DFT results

r²SCAN+rVV10 and r²SCAN run on pyrite-type MgTe₂ in #205 finished: Fröhlich coupling constant α for electrons = 0.500, e⁻ polaron binding energy = 16 meV, polaron-renormalized electron effective mass = 0.54 m₀, average longitudinal optical (LO) phonon energy = 31 meV
r²SCAN+rVV10 and r²SCAN run on Hg₂AsCl₂ in #12 finished: Fröhlich coupling constant α for electrons = 1.66, e⁻ polaron binding energy = 26 meV, polaron-renormalized electron effective mass = 0.40 m₀, dimensionless Fröhlich hole–phonon coupling constant = 3.02, hole-polaron binding energy E_b = 47 meV, hole polaron effective mass = 2.0 m₀
r²SCAN+rVV10 and r²SCAN run on Li₂TeO₃ in #15 finished: Fröhlich coupling constant α for electrons = 3.40, e⁻ polaron binding energy = 256 meV, polaron-renormalized electron effective mass = 5.4 m₀, average longitudinal optical (LO) phonon energy = 73 meV
DFT (r2SCAN) run on ZnAlBS4 in I-4 finished: Fröhlich coupling constant α for electrons = 0.825, e⁻ polaron binding energy = 38 meV, polaron-renormalized electron effective mass = 0.59 m₀, dimensionless Fröhlich hole–phonon coupling constant = 1.33, hole-polaron binding energy E_b = 62 meV, hole polaron effective mass = 1.6 m₀
DFT (r2SCAN) run on Li₄(OH)₃Cl in #11 finished: Fröhlich coupling constant α for electrons = 2.61, e⁻ polaron binding energy = 182 meV, polaron-renormalized electron effective mass = 1.0 m₀, dimensionless Fröhlich hole–phonon coupling constant = 9.56, average longitudinal optical (LO) phonon energy = 67 meV
DFT (r2SCAN) run on monoclinic Ba₂TiO₄ finished: Fröhlich coupling constant α for electrons = 3.75, e⁻ polaron binding energy = 178 meV, polaron-renormalized electron effective mass = 2.6 m₀, dimensionless Fröhlich hole–phonon coupling constant = 6.41, average longitudinal optical (LO) phonon energy = 45 meV
DFT (r2SCAN) run on HfS2 in P21/m finished: Fröhlich coupling constant α for electrons = 0.719, e⁻ polaron binding energy = 28 meV, polaron-renormalized electron effective mass = 0.49 m₀, dimensionless Fröhlich hole–phonon coupling constant = 0.831, hole-polaron binding energy E_b = 33 meV, hole polaron effective mass = 0.80 m₀
DFT (r2SCAN) run on Na2Ca3Ta2O9 in R32 finished: Fröhlich coupling constant α for electrons = 3.20, e⁻ polaron binding energy = 192 meV, polaron-renormalized electron effective mass = 1.6 m₀, dimensionless Fröhlich hole–phonon coupling constant = 6.47, average longitudinal optical (LO) phonon energy = 57 meV
r²SCAN+rVV10 and r²SCAN run on AgGaTeS in Cc finished: Fröhlich coupling constant α for electrons = 0.252, e⁻ polaron binding energy = 7.4 meV, polaron-renormalized electron effective mass = 0.13 m₀, dimensionless Fröhlich hole–phonon coupling constant = 0.429, hole-polaron binding energy E_b = 13 meV, hole polaron effective mass = 0.32 m₀
DFT (r2SCAN) run on YBiO₃ in #161 finished: Fröhlich coupling constant α for electrons = 2.34, e⁻ polaron binding energy = 142 meV, polaron-renormalized electron effective mass = 1.3 m₀, dimensionless Fröhlich hole–phonon coupling constant = 4.74, hole-polaron binding energy E_b = 299 meV, hole polaron effective mass = 12 m₀
r²SCAN+rVV10 and r²SCAN run on RbAuCl₄ in #15 finished: Fröhlich coupling constant α for electrons = 8.66, average longitudinal optical (LO) phonon energy = 13 meV
DFT (r2SCAN) run on Sc₂O₂(SeO₃) in #14 finished: Fröhlich coupling constant α for electrons = 3.71, e⁻ polaron binding energy = 299 meV, polaron-renormalized electron effective mass = 6.0 m₀, dimensionless Fröhlich hole–phonon coupling constant = 5.71, average longitudinal optical (LO) phonon energy = 76 meV